Calculated properties

DD-r2SCAN gives the Li_{Hf} defect in m-hafnium(IV) oxide (total magnetization (μB): 1 for q = -2, 0 for q = -3) (remark: one charge is never the lowest (negative U); such barriers missed their lab check, and real ones can be far lower) a classical electron capture barrier at charge -2 from the configuration coordinate diagram of 1.82 eV.
ωB97M-V//ωB97X-D3(BJ) predicts that the gas-phase dissociative ionization e⁻ + SiH3(iPr) → SiH3⁺ + iPr + 2 e⁻ (remark: not checked against measurements) has a thermodynamic energy threshold E_thr at 0 K of 11.43 eV.